Relaxed structures from a DFT study of an N vacancy near the interface of SiO2 on GaN(1-100)

They can include metastable forms and reference structures, such as a clean host or a free molecule. Learned potentials proposed many of the starting structures, and made any amorphous part.

A periodic cell (Ga80H4N79O70Si35, charge -1), relaxed in HSE06:
268
Lattice="12.7344 0 0 0 10.3688 0 -0.7418 0.9081 25.2844" pbc="T T T"
N 10.895 4.699 0.42
Ga 10.905 2.724 0.599
N 4.576 4.831 0.644
Ga 1.392 8.04 0.616
N 10.852 9.885 0.645
N 1.464 10.032 0.607
Ga 1.405 2.789 0.699
N 7.714 4.609 0.707
N 1.397 4.741 0.678
Ga 10.932 7.929 0.659
Ga 7.735 8.013 0.703
Ga 4.594 2.873 0.814
Ga 4.549 8.05 0.814
N 4.622 10.006 0.831
Ga 7.731 2.692 0.941
N 7.696 9.982 0.906
Ga 12.519 0.232 1.507
Ga 12.485 5.417 1.483
N 12.509 2.182 1.574
Ga 9.339 5.359 1.555
Ga 2.967 5.472 1.61
N 9.34 7.308 1.625
N 12.548 7.37 1.59
Ga 9.346 0.207 1.726
Ga 2.987 0.274 1.702
N 2.983 2.225 1.687
N 9.402 2.152 1.72
Ga 6.17 5.42 1.669
N 2.919 7.415 1.676
N 6.158 7.363 1.69
Ga 6.147 0.262 1.843
N 6.116 2.201 1.833
Ga 12.509 2.812 3.421
N 2.971 4.798 3.44
N 9.343 4.767 3.418
N 12.504 4.776 3.351
Ga 12.53 7.995 3.433
N 12.526 9.96 3.375
Ga 2.967 2.842 3.512
Ga 9.368 2.814 3.521
N 6.151 4.793 3.499
Ga 2.94 8.012 3.512
Ga 6.155 7.99 3.533
Ga 9.344 7.963 3.47
N 9.347 9.921 3.521
N 2.965 9.97 3.501
Ga 6.149 2.843 3.612
N 6.147 9.94 3.609
Ga 1.352 0.233 4.381
Ga 10.959 0.212 4.384
N 1.355 2.189 4.371
N 7.774 2.179 4.444
N 10.955 2.169 4.398
Ga 1.352 5.412 4.356
Ga 4.544 5.43 4.418
Ga 7.765 5.413 4.403
Ga 10.943 5.409 4.352
N 1.354 7.364 4.409
N 4.54 7.375 4.424
N 7.759 7.358 4.423
N 10.949 7.358 4.378
Ga 4.538 0.235 4.467
Ga 7.767 0.218 4.46
N 4.54 2.189 4.451
Ga 1.362 2.808 6.222
Ga 10.935 2.817 6.231
N 1.365 4.764 6.194
N 4.555 4.779 6.244
N 7.754 4.777 6.237
N 10.931 4.772 6.191
Ga 10.945 7.994 6.229
N 1.367 9.948 6.211
N 10.941 9.948 6.215
Ga 4.552 2.826 6.275
Ga 7.763 2.822 6.274
Ga 1.368 7.99 6.258
Ga 4.541 7.998 6.278
Ga 7.748 7.999 6.27
N 4.546 9.949 6.272
N 7.752 9.951 6.275
N 2.958 2.164 7.122
N 12.507 2.164 7.123
N 6.163 2.183 7.159
N 9.352 2.184 7.175
Ga 2.941 5.402 7.174
Ga 6.153 5.415 7.17
Ga 9.357 5.411 7.154
Ga 12.521 5.402 7.16
N 2.955 7.351 7.188
N 6.142 7.366 7.181
N 9.355 7.364 7.155
N 12.516 7.351 7.167
Ga -0.209 10.579 7.161
Ga 2.946 10.577 7.177
Ga 6.143 10.593 7.172
Ga 9.358 10.595 7.157
Ga -0.213 2.802 8.96
Ga 2.953 2.785 8.96
Ga 6.161 2.836 8.991
Ga 9.344 2.833 9.018
N 2.966 4.748 8.991
N -0.235 4.76 8.979
N 6.162 4.79 9.008
N 9.348 4.783 8.991
Ga -0.186 7.955 9.033
Ga 6.122 8.003 9.032
Ga 9.36 8.015 8.99
N -0.23 9.906 8.971
N 2.974 9.9 8.983
N 6.141 9.954 8.989
N 9.342 9.971 8.984
Ga 2.934 7.952 9.068
N 1.365 2.01 9.736
N 4.575 2.158 9.851
N 7.739 2.217 9.947
N 10.932 2.199 9.922
Ga 4.536 5.426 9.922
Ga 7.769 5.416 9.927
Ga 10.938 5.41 9.936
N 7.757 7.37 9.881
N 10.929 7.364 9.95
Ga 1.377 10.472 9.924
Ga 4.539 10.563 9.921
Ga 7.729 10.628 9.872
Ga 10.95 10.608 9.889
N 1.364 7.311 9.988
N 4.544 7.377 10.024
Ga 1.371 5.242 10.108
Ga 1.346 2.967 11.423
Ga 4.543 2.857 11.636
N 4.565 4.811 11.73
Ga 7.768 8.065 11.667
N 7.715 10.011 11.676
N 10.94 9.996 11.706
Ga 7.717 2.86 11.806
Ga 10.982 2.873 11.753
N 7.811 4.801 11.783
N 10.93 4.835 11.8
Ga 10.913 8.063 11.757
N 1.393 9.829 11.761
N 4.532 9.963 11.751
Ga 4.577 8.022 11.915
Ga 1.363 7.843 11.97
O 1.447 5.867 12.11
N 2.908 2.237 12.417
N -0.136 2.149 12.569
N 9.354 2.195 12.616
Ga 6.176 5.417 12.627
Ga 9.33 10.634 12.566
N 6.091 2.181 12.74
N 6.28 7.362 12.666
N 9.312 7.465 12.681
Ga -0.176 10.544 12.668
Ga 2.927 10.626 12.712
Ga 6.125 10.577 12.678
Ga -0.299 5.541 12.819
Ga 9.347 5.481 12.803
N 12.343 7.465 12.949
Ga 3.058 5.363 13.009
N 3.282 7.367 13.267
H 9.389 2.466 13.598
Si 2.861 3.132 13.921
Si 0.056 2.835 14.156
O -0.211 4.41 14.206
O 6.127 4.488 14.188
O 6.117 9.576 14.207
O 9.167 9.846 14.171
H 2.883 10.369 14.216
Si 5.754 2.945 14.312
Si 6.422 8.011 14.306
Si 9.232 8.256 14.275
O -0.25 9.733 14.313
Si 12.111 8.199 14.533
O 9.497 5.078 14.587
O 1.56 2.595 14.722
O 4.198 2.724 14.723
Si 3.754 7.501 14.95
O 7.876 7.676 14.947
O 11.725 1.994 15.03
O 10.589 7.874 15.035
O 5.336 7.148 15.121
O 6.494 2.181 15.504
O 0.179 7.448 15.725
O 3.688 8.927 15.754
O 2.981 6.373 15.852
Si 9.373 4.72 16.143
O 7.923 4.101 16.453
Si 11.409 2.327 16.566
O 10.429 3.578 16.588
Si 7.246 2.708 16.822
O 8.232 1.479 17.098
O 10.776 1.057 17.339
O 0.061 2.709 17.287
O 9.571 5.862 17.27
Si 0.114 7.578 17.344
Si 3.899 9.16 17.346
Si 2.821 6.392 17.478
O 0.409 9.143 17.621
O 2.802 10.291 17.725
O 1.263 6.561 17.869
O 3.628 7.694 18.004
Si 9.37 1.099 18.137
O 6.372 2.99 18.137
O 5.29 9.622 18.054
O 3.429 5.081 18.192
O 11.504 7.243 18.154
Si 1.437 9.97 18.529
Si 10.124 6.545 18.612
Si 0.443 2.487 18.832
O 9.042 10.06 18.784
O 0.788 0.942 19.105
O 8.972 7.55 19.122
O 1.679 3.413 19.153
O 9.441 2.255 19.273
O 4.195 2.822 19.418
Si 3.121 4.012 19.372
Si 5.776 2.568 19.562
Si 5.645 9.852 19.639
O 1.845 8.989 19.72
O 11.965 2.953 19.77
Si 8.58 8.933 19.824
O 6.056 1.023 19.875
O 10.432 5.63 19.94
O 6.969 8.999 20.06
Si 10.594 2.411 20.401
O 4.331 9.556 20.564
O 6.415 3.41 20.793
O 3.122 4.675 20.835
Si 2.931 8.775 20.873
O 10.887 0.936 20.953
O 3.323 7.233 20.958
O 8.161 5.354 21.161
O 5.476 5.808 21.244
O 9.445 9.122 21.195
Si 9.76 5.097 21.321
O 10.07 3.51 21.454
Si 6.702 4.794 21.567
Si 3.882 5.877 21.556
O 12.071 9.013 21.773
Si 10.725 9.935 21.787
O 2.073 9.164 22.173
O 10.34 5.759 22.716
Si 0.587 9.303 22.801
O 3.487 5.777 23.132
O 0.318 10.886 23.125
O 6.724 4.687 23.186
O 10.526 10.434 23.302
O 8.211 11.039 23.832
O 2.63 0.899 23.856
O 5.426 11.071 23.894
O 8.273 6.617 23.961
Si 9.878 6.463 24.114
O 5.63 6.814 24.137
O 0.546 8.44 24.158
Si 9.743 1.033 24.292
Si 1.098 1.293 24.276
Si 6.906 5.862 24.27
O 10.085 2.595 24.368
O 0.789 2.854 24.376
Si 4.042 6.613 24.388
O 10.444 7.92 24.376
Si 4.032 1.3 24.513
O 3.48 8.09 24.531
H 7.028 8.733 24.471
Si 6.859 1.164 24.551
O 4.079 2.893 24.554
O 6.949 2.735 24.662
H 0.688 5.985 24.999

A periodic cell (Ga80H4N79O70Si35, charge -2, net moment 1 μB), relaxed in HSE06:
268
Lattice="12.7344 0 0 0 10.3688 0 -0.7418 0.9081 25.2844" pbc="T T T"
N 10.893 4.71 0.415
Ga 10.905 2.734 0.6
N 4.574 4.842 0.64
Ga 1.391 8.049 0.62
N 10.852 9.896 0.643
N 1.465 10.042 0.606
Ga 1.404 2.799 0.701
N 7.713 4.62 0.703
N 1.396 4.751 0.676
Ga 10.932 7.939 0.659
Ga 7.734 8.024 0.701
Ga 4.593 2.884 0.815
Ga 4.548 8.06 0.815
N 4.622 10.017 0.829
Ga 7.731 2.703 0.942
N 7.696 9.994 0.903
Ga 12.52 0.242 1.51
Ga 12.484 5.426 1.486
N 12.509 2.192 1.572
Ga 9.339 5.369 1.556
Ga 2.965 5.482 1.613
N 9.339 7.317 1.618
N 12.547 7.38 1.587
Ga 9.347 0.218 1.726
Ga 2.987 0.285 1.705
N 2.983 2.235 1.685
N 9.402 2.162 1.717
Ga 6.168 5.431 1.668
N 2.918 7.425 1.674
N 6.158 7.374 1.685
Ga 6.147 0.272 1.844
N 6.115 2.211 1.83
N 12.505 4.783 3.347
Ga 12.51 2.821 3.425
N 2.97 4.807 3.435
N 9.349 4.775 3.412
Ga 12.53 8.003 3.435
N 12.527 9.968 3.371
Ga 9.37 2.823 3.523
Ga 2.967 2.851 3.515
N 6.151 4.801 3.491
Ga 2.94 8.021 3.515
Ga 6.155 7.999 3.534
Ga 9.346 7.971 3.468
N 9.349 9.929 3.515
N 2.966 9.978 3.498
Ga 6.148 2.852 3.613
N 6.147 9.949 3.604
Ga 1.353 0.241 4.385
Ga 10.96 0.219 4.387
N 1.356 2.196 4.368
N 4.54 2.197 4.448
N 7.774 2.185 4.435
N 10.956 2.176 4.396
Ga 1.352 5.42 4.362
Ga 4.544 5.438 4.418
Ga 7.768 5.42 4.397
Ga 10.948 5.414 4.36
N 1.355 7.372 4.404
N 4.54 7.383 4.418
N 7.76 7.365 4.412
N 10.949 7.364 4.37
Ga 4.539 0.243 4.47
Ga 7.768 0.225 4.458
Ga 1.364 2.817 6.228
Ga 10.939 2.823 6.238
N 1.366 4.771 6.188
N 4.558 4.785 6.232
N 7.761 4.779 6.217
N 10.941 4.776 6.192
Ga 10.949 7.993 6.229
N 10.945 9.95 6.208
N 1.368 9.953 6.205
Ga 4.55 2.834 6.281
Ga 7.764 2.826 6.273
Ga 1.369 7.994 6.263
Ga 4.54 8.002 6.282
Ga 7.752 8.002 6.266
N 4.547 9.954 6.267
N 7.756 9.954 6.264
N 2.956 2.167 7.122
N 12.51 2.17 7.122
N 9.357 7.364 7.142
N 6.164 2.187 7.151
N 9.351 2.182 7.164
Ga -0.2 5.398 7.193
Ga 2.94 5.405 7.182
Ga 6.161 5.417 7.158
Ga 9.36 5.41 7.154
N 12.517 7.35 7.156
N 2.955 7.358 7.186
N 6.148 7.369 7.164
Ga -0.207 10.587 7.162
Ga 2.946 10.583 7.18
Ga 6.148 10.598 7.168
Ga 9.362 10.595 7.157
Ga -0.211 2.82 8.97
Ga 2.95 2.812 8.969
Ga 6.16 2.84 8.994
Ga 9.342 2.829 9.017
N -0.201 4.761 9.005
N 2.977 4.754 8.978
N 6.184 4.789 8.977
N 9.348 4.774 8.974
Ga -0.192 7.959 9.027
Ga 6.133 8.004 9.023
Ga 9.365 8.003 8.989
N -0.224 9.915 8.961
N 2.974 9.907 8.979
N 6.152 9.955 8.974
N 9.345 9.96 8.974
Ga 2.934 7.952 9.081
N 1.363 2.043 9.754
N 4.572 2.164 9.845
N 7.736 2.21 9.945
N 10.926 2.176 9.904
Ga 4.555 5.423 9.894
Ga 7.776 5.4 9.933
Ga 10.951 5.386 9.937
N 10.931 7.345 9.928
N 7.762 7.357 9.866
Ga 1.379 10.492 9.924
Ga 4.548 10.578 9.904
Ga 7.737 10.622 9.872
Ga 10.953 10.591 9.887
N 1.342 7.344 9.994
N 4.562 7.385 10.003
Ga 1.437 5.315 10.289
Ga 1.329 2.955 11.47
Ga 4.533 2.859 11.644
Ga 10.946 2.842 11.741
N 4.649 4.787 11.681
Ga 7.789 8.042 11.656
N 1.41 9.841 11.746
N 10.955 9.942 11.693
N 4.56 9.99 11.724
N 7.729 9.989 11.669
Ga 7.705 2.851 11.815
N 7.8 4.787 11.786
N 10.841 4.777 11.77
Ga 10.972 7.997 11.751
Ga 4.604 8.063 11.896
Ga 1.437 7.858 11.965
N 2.897 2.231 12.42
Ga 2.943 5.661 12.399
N -0.173 2.099 12.549
N 9.333 2.145 12.614
Ga -0.18 5.366 12.61
Ga 6.173 5.404 12.646
Ga 9.348 10.587 12.561
N 6.082 2.169 12.746
N 6.293 7.357 12.651
N 9.34 7.433 12.655
Ga -0.169 10.503 12.654
Ga 2.944 10.617 12.694
Ga 6.143 10.577 12.671
Ga 9.349 5.446 12.8
N -0.285 7.359 12.903
N 3.278 7.527 13.246
H 9.387 2.417 13.594
O 2.594 4.571 13.81
Si 2.791 3.005 13.981
Si 0.004 2.777 14.142
O -0.303 4.342 14.136
O 6.1 4.466 14.203
O 6.157 9.574 14.198
O 9.22 9.799 14.171
H 2.942 10.387 14.202
Si 5.716 2.927 14.316
Si 6.44 8.004 14.287
Si 9.268 8.206 14.25
O -0.224 9.644 14.277
Si 12.166 8.097 14.489
O 9.419 5.059 14.595
O 1.48 2.398 14.718
O 4.171 2.648 14.731
Si 3.759 7.529 14.93
O 7.897 7.654 14.924
O 11.647 1.953 15.017
O 10.633 7.779 14.974
O 5.34 7.147 15.089
O 6.484 2.184 15.511
O 0.204 7.409 15.736
O 3.743 8.953 15.768
O 2.986 6.449 15.88
Si 9.334 4.721 16.15
Si 11.367 2.322 16.547
O 7.884 4.125 16.519
O 10.377 3.565 16.591
Si 7.213 2.716 16.832
O 8.208 1.494 17.118
O 0.021 2.728 17.256
O 9.574 5.87 17.268
Si 0.129 7.579 17.344
O 10.757 1.06 17.358
Si 3.922 9.181 17.353
Si 2.838 6.433 17.489
O 0.423 9.15 17.608
O 2.82 10.312 17.734
O 1.281 6.586 17.909
O 3.639 7.732 18.044
Si 9.351 1.115 18.148
O 6.32 2.968 18.142
O 5.306 9.649 18.077
O 3.448 5.117 18.209
O 11.511 7.255 18.156
Si 1.443 9.991 18.512
Si 10.128 6.558 18.603
Si 0.428 2.51 18.793
O 9.022 10.078 18.8
O 0.786 0.969 19.068
O 1.661 3.449 19.103
O 8.976 7.565 19.122
O 9.427 2.267 19.289
O 4.162 2.829 19.444
Si 3.104 4.034 19.363
Si 5.743 2.57 19.576
O 1.83 9.034 19.732
Si 5.644 9.86 19.663
O 11.962 2.965 19.757
Si 8.577 8.942 19.832
O 6.035 1.033 19.924
O 10.426 5.645 19.938
O 6.969 9.006 20.086
Si 10.596 2.424 20.397
O 4.331 9.55 20.584
O 6.398 3.425 20.792
O 3.09 4.683 20.837
Si 2.919 8.784 20.871
O 10.893 0.95 20.955
O 3.293 7.236 20.951
O 8.152 5.361 21.159
O 5.455 5.816 21.241
O 9.449 9.131 21.2
Si 9.754 5.109 21.316
O 10.076 3.525 21.454
Si 6.687 4.808 21.563
Si 3.858 5.884 21.551
O 12.071 9.023 21.776
Si 10.727 9.949 21.787
O 2.072 9.165 22.183
O 10.333 5.773 22.711
Si 0.585 9.311 22.805
O 3.477 5.79 23.131
O 0.319 10.896 23.127
O 6.713 4.7 23.182
O 10.527 10.448 23.302
O 8.211 11.052 23.83
O 2.63 0.912 23.853
O 5.426 11.085 23.892
O 8.268 6.625 23.956
Si 9.873 6.474 24.112
O 5.625 6.825 24.133
O 0.539 8.448 24.162
Si 9.743 1.045 24.292
Si 1.099 1.303 24.278
Si 6.901 5.873 24.268
O 10.085 2.607 24.366
O 0.789 2.864 24.375
Si 4.037 6.624 24.386
O 10.437 7.932 24.371
Si 4.032 1.312 24.513
O 3.478 8.102 24.529
H 7.024 8.746 24.468
Si 6.86 1.177 24.551
O 4.078 2.905 24.553
O 6.95 2.748 24.66
H 0.686 5.996 24.997

A periodic cell (Ga80H4N79O70Si35, net moment 1 μB), relaxed in HSE06:
268
Lattice="12.7344 0 0 0 10.3688 0 -0.7418 0.9081 25.2844" pbc="T T T"
N 10.889 4.707 0.419
Ga 10.899 2.733 0.596
N 4.571 4.84 0.642
Ga 1.387 8.052 0.61
N 10.845 9.894 0.648
N 1.457 10.042 0.604
Ga 1.399 2.8 0.692
N 7.709 4.62 0.707
N 1.392 4.753 0.674
Ga 10.928 7.939 0.655
Ga 7.73 8.022 0.702
Ga 4.588 2.883 0.81
Ga 4.544 8.059 0.806
N 4.615 10.016 0.831
Ga 7.725 2.703 0.943
N 7.691 9.991 0.909
Ga 12.514 0.244 1.501
Ga 12.479 5.43 1.474
N 12.505 2.194 1.575
Ga 9.335 5.37 1.55
Ga 2.962 5.485 1.601
N 9.337 7.318 1.625
N 12.545 7.383 1.59
Ga 9.34 0.218 1.725
Ga 2.98 0.287 1.696
N 2.976 2.237 1.687
N 9.398 2.162 1.724
Ga 6.165 5.431 1.662
N 2.913 7.427 1.675
N 6.151 7.374 1.689
Ga 6.14 0.272 1.84
N 6.108 2.212 1.836
Ga 12.504 2.829 3.416
N 2.966 4.816 3.439
N 9.341 4.781 3.42
N 12.5 4.792 3.351
Ga 12.526 8.013 3.427
N 12.522 9.977 3.377
Ga 9.365 2.828 3.52
Ga 2.961 2.859 3.506
N 6.146 4.807 3.499
Ga 2.936 8.03 3.505
Ga 6.151 8.005 3.526
Ga 9.344 7.977 3.465
N 9.345 9.936 3.526
N 2.96 9.987 3.502
Ga 6.143 2.858 3.61
N 6.142 9.955 3.613
Ga 1.347 5.434 4.343
Ga 10.94 5.426 4.344
Ga 10.957 0.229 4.381
Ga 1.347 0.254 4.373
N 1.351 2.211 4.379
N 7.769 2.194 4.447
N 10.954 2.186 4.407
Ga 4.54 5.448 4.406
Ga 7.761 5.429 4.393
N 1.35 7.386 4.416
N 4.533 7.394 4.428
N 7.756 7.373 4.42
N 10.95 7.375 4.385
Ga 7.763 0.234 4.455
Ga 4.534 0.252 4.462
N 4.532 2.207 4.459
Ga 1.358 2.84 6.216
Ga 10.931 2.836 6.23
N 1.361 4.796 6.199
N 4.551 4.801 6.247
N 7.751 4.794 6.236
N 10.931 4.792 6.198
Ga 10.946 8.016 6.228
N 1.364 9.979 6.217
N 10.944 9.97 6.225
Ga 4.548 2.847 6.273
Ga 7.759 2.84 6.269
Ga 1.365 8.022 6.253
Ga 4.54 8.023 6.27
Ga 7.749 8.018 6.256
N 4.54 9.974 6.28
N 7.751 9.97 6.28
N 2.945 2.2 7.146
N 12.511 2.197 7.149
Ga 2.947 5.437 7.143
Ga 9.349 5.432 7.142
Ga 12.511 5.434 7.138
N 6.158 2.205 7.167
N 9.349 2.202 7.182
Ga 6.154 5.438 7.157
N -0.209 7.384 7.199
N 2.947 7.388 7.21
N 6.143 7.388 7.173
N 9.357 7.384 7.155
Ga 2.943 10.612 7.166
Ga 6.144 10.615 7.168
Ga 9.356 10.614 7.157
Ga 12.522 10.609 7.155
Ga -0.241 2.841 8.963
Ga 2.965 2.834 8.962
Ga 9.332 2.847 9.014
Ga 6.162 2.855 8.988
N -0.225 4.8 9
N 2.95 4.793 8.998
N 6.154 4.809 9.005
N 9.345 4.798 8.986
Ga -0.191 8.022 9.047
Ga 6.137 8.027 9.01
Ga 9.358 8.034 8.98
N -0.21 9.97 8.996
N 2.955 9.972 9.002
N 6.138 9.977 8.996
N 9.344 9.988 8.995
Ga 2.956 8.027 9.064
N 1.357 2.175 9.834
N 4.567 2.189 9.866
N 10.926 2.215 9.939
Ga 7.764 5.428 9.919
Ga 10.913 5.436 9.929
Ga 1.368 5.474 9.868
Ga 4.545 5.461 9.906
N 7.76 7.381 9.871
N 10.941 7.387 9.948
Ga 1.376 10.566 9.937
Ga 4.546 10.595 9.925
Ga 7.729 10.643 9.879
Ga 10.94 10.623 9.904
N 7.733 2.23 9.959
N 4.548 7.407 10
N 1.391 7.392 10.093
Ga 1.347 2.801 11.596
Ga 4.574 2.869 11.645
Ga 7.769 8.07 11.65
O 1.29 4.801 11.701
N 4.557 4.823 11.716
N 7.713 10.015 11.689
N 10.947 9.989 11.73
Ga 7.707 2.862 11.812
Ga 10.925 2.869 11.762
N 7.795 4.803 11.778
N 10.885 4.819 11.784
Ga 10.945 8.044 11.758
N 1.395 9.953 11.787
N 4.523 9.98 11.762
Ga 4.56 8.029 11.869
Ga 1.437 8.011 12.02
N 2.941 2.28 12.487
N -0.166 2.189 12.624
N 9.333 2.178 12.646
Ga 6.175 5.43 12.621
N 6.254 7.376 12.632
Ga 9.32 10.613 12.594
Ga -0.307 5.441 12.735
N 9.322 7.455 12.657
Ga -0.207 10.56 12.705
Ga 6.129 10.577 12.692
N 6.081 2.185 12.76
Ga 9.322 5.474 12.808
Ga 2.963 10.657 12.754
Ga 3.06 5.303 12.93
N -0.247 7.358 12.895
N 3.128 7.315 13.18
H 9.364 2.46 13.625
Si 2.877 3.16 14.006
Si 0.036 2.863 14.229
O -0.214 4.44 14.225
O 6.115 4.503 14.182
O 6.099 9.571 14.218
O 9.188 9.809 14.196
Si 5.767 2.958 14.335
Si 6.392 8.004 14.278
Si 9.233 8.216 14.261
O -0.216 9.633 14.282
H 2.907 10.402 14.256
Si 12.158 8.096 14.513
O 9.471 5.055 14.583
O 1.554 2.624 14.761
O 4.212 2.757 14.789
Si 3.666 7.456 14.921
O 7.851 7.644 14.904
O 10.618 7.78 14.948
O 5.255 7.118 15.006
O 11.727 1.971 15.061
O 6.518 2.182 15.503
O 0.191 7.372 15.728
O 3.624 8.878 15.719
O 2.941 6.31 15.825
Si 9.352 4.711 16.148
O 7.899 4.11 16.471
Si 11.378 2.305 16.6
O 10.397 3.553 16.572
Si 7.235 2.711 16.846
O 8.213 1.48 17.126
O 0.026 2.705 17.31
O 9.575 5.859 17.259
Si 3.877 9.12 17.32
O 10.747 1.028 17.351
Si 0.113 7.534 17.352
Si 2.811 6.337 17.467
O 0.408 9.104 17.59
O 2.785 10.256 17.694
O 1.26 6.515 17.875
O 3.627 7.645 17.958
O 5.271 9.585 18.017
O 6.336 3 18.138
Si 9.348 1.089 18.167
O 3.425 5.028 18.169
O 11.501 7.217 18.155
Si 1.425 9.935 18.511
Si 10.116 6.528 18.619
Si 0.434 2.457 18.85
O 9.015 10.053 18.809
O 0.768 0.902 19.082
O 1.683 3.367 19.146
O 8.969 7.541 19.116
O 9.444 2.263 19.278
Si 3.114 3.987 19.381
O 4.191 2.806 19.465
Si 5.774 2.551 19.574
Si 5.631 9.83 19.607
O 1.841 8.947 19.692
O 6.066 0.997 19.828
O 11.972 2.923 19.805
Si 8.559 8.912 19.837
O 10.421 5.608 19.938
O 6.943 8.964 20.042
Si 10.586 2.398 20.423
O 4.309 9.566 20.526
O 6.434 3.373 20.806
O 3.081 4.693 20.82
Si 2.922 8.771 20.861
O 10.851 0.913 20.955
O 3.345 7.241 20.964
O 8.153 5.341 21.158
O 5.462 5.763 21.229
O 9.42 9.096 21.21
Si 9.752 5.087 21.328
O 10.065 3.501 21.47
Si 6.699 4.77 21.57
Si 3.872 5.869 21.555
O 12.055 9.008 21.776
Si 10.701 9.916 21.799
O 2.056 9.177 22.148
O 10.333 5.762 22.713
Si 0.575 9.31 22.796
O 3.481 5.773 23.13
O 0.307 10.894 23.12
O 6.721 4.687 23.189
O 10.514 10.429 23.31
O 8.203 11.047 23.833
O 2.623 0.903 23.853
O 5.42 11.078 23.894
O 8.268 6.624 23.959
Si 9.873 6.469 24.111
O 5.623 6.818 24.129
O 0.548 8.449 24.154
Si 9.735 1.039 24.293
Si 1.091 1.301 24.27
Si 6.901 5.869 24.267
O 10.081 2.601 24.369
O 0.783 2.862 24.372
Si 4.036 6.617 24.381
O 10.444 7.923 24.375
Si 4.024 1.308 24.51
O 3.472 8.094 24.526
H 7.021 8.738 24.471
Si 6.852 1.172 24.553
O 4.071 2.901 24.552
O 6.941 2.742 24.668
H 0.683 5.996 24.994
